{"compound": "Zr2VRh3", "space_group": "Immm", "method": "r2SCAN meta-GGA", "volume [Å³ per atom]": 16.7}
{"compound": "ordered Hf0.5Zr0.5PtPd2", "space_group": "P4/mmm", "method": "MACE-MPA-0 (machine-learned potential)", "bulk modulus [GPa]": 214}
{"compound": "V7Sn", "space_group": "I4/mmm", "method": "r2SCAN meta-GGA", "density of states within about 0.2 eV of the Fermi level [states/eV per atom]": 1.168, "shear modulus (Hill average) [GPa]": 61.41, "Young's modulus (Hill average) [GPa]": 165.6, "elastic constant C11 [GPa]": 270.9, "elastic constant C12 [GPa]": 130.1, "elastic constant C13 [GPa]": 141.4}
{"compound": "Be5Fe", "space_group": "F-43m", "method": "TM", "volume [Å³ per atom]": 8.1}
{"compound": "GaBr2I", "space_group": "P63/mmc", "method": "r2SCAN meta-GGA", "lattice constant a [Å]": 4.649, "lattice constant c [Å]": 17.30, "density [g/cm³]": 3.655, "mean distance to the nearest neighbour [Å]": 2.824}
{"compound": "LiSeAsS", "space_group": "Cm", "system": "-0.5% biaxial strain in the (100) plane", "method": "SCAN", "remark": "doubtful", "hole mass (harmonic mean over directions) [m_e]": 0.098}
{"compound": "Y5Ti3N8", "space_group": "I4/mmm", "system": "C2/m order with 58% unlike pairs", "method": "GGA-PBEsol", "volume [Å³ per atom]": 12.3}
{"compound": "HfNbAg", "space_group": "I4mm", "method": "MACE-MPA-0 (machine-learned potential)", "bulk modulus [GPa]": 121}
{"compound": "CdBH5", "space_group": "C2/c", "system": "-0.5% biaxial strain in the (001) plane", "method": "HSE06 hybrid DFT", "volume [Å³ per atom]": 10.4}
{"compound": "CrFe5Al2", "space_group": "I4/mmm", "system": "-1.2% uniaxial strain along [001]", "method": "DFT-LDA", "energy relative to the unstrained cell [meV/atom]": 0.901, "uniaxial stress, positive in tension [GPa]": -2.308}
{"compound": "ZrB", "space_group": "Pnma", "system": "on the lattice of TiB", "method": "MS-B86bl", "density of states within about 0.2 eV of the Fermi level [states/eV per atom]": 0.520}
{"compound": "sodium trichlorostannate", "space_group": "Pm", "method": "RS-DDH", "computed band gap [eV]": 5.13}
{"compound": "Sr8Te3SeH8", "space_group": "C2/m", "method": "r2SCAN meta-GGA", "remark": "doubtful: it includes the strain energy of another functional's geometry", "energy of formation [eV per atom]": -1.21}
{"compound": "ordered Ba2GeN2BrI0.5Cl0.5", "space_group": "P1", "method": "B3LYP", "computed band gap [eV]": 4.30}
{"compound": "ordered Hg0.25Zn0.75Se0.125S0.125Te0.75", "space_group": "Cm", "method": "PBEsol0", "computed smallest direct gap [eV]": 1.495}
{"compound": "Hf3PtSe8", "space_group": "P-3m1", "system": "-3% biaxial strain in the (0001) plane", "method": "HSE06+D3(BJ)", "computed smallest direct gap [eV]": 1.859}